Calculated properties

crystal, symmetry, system, functional, remark, result
monoclinic Sn2GeSSe5, Cm, -, HSE06@PBE, -, calculated smallest direct gap 1.123 eV
hexagonal yttrium disilicide (11-20) surface, -, 4.1 Å thick, WC, doubtful: it includes the strain energy of another functional's geometry, surface energy per unit area 1.1 J m-2